DFT results

DFT (r2SCAN) gives a neutral Ga vacancy (site 4 of 6) in Ga3P2As [Cm] (36-atom cell, from the pure elements) (remark: doubtful) a defect formation energy of 3.98 eV.